* zinc blende carborundum, substitutional Ca on the C site, q = +3, spin 1/2, with off-center relaxation of Ca, defects at 1×10²⁶ m⁻³, phonon-electron scattering omitted: r2SCAN + T-matrix and Boltzmann transport (remark: this method missed its lab check on dopants that give free carriers; the defect's scattering is probably a little low; leaves out scattering by the defect's spin or reorientation; may not be converged in the phonon mesh) lattice thermal conductivity κL at room temperature for a boundary mean free path of 20 nm 25.3 W m-1 K-1, lattice thermal conductivity κL at room temperature for a boundary mean free path of 100 nm 48.8 W m-1 K-1, lattice thermal conductivity κL at room temperature for a boundary mean free path of 1000 nm 75.9 W m-1 K-1